## SiO2 (amorphous, surface OH: 4.1 nm⁻²), those unreacted O-H bonds that were held in place (4 per cell) around the step O-H* + SiH2I2 → O-SiH2I* + HI, cell area 1.5 nm²
finite-field PBEsol results
remark: not checked against measurements; one small patch, and a learned potential made the glass; the product may have lower forms; each bond is taken as a local mode
summed infrared intensity of their stretches (after the step, field normal to the surface): 27 km/mol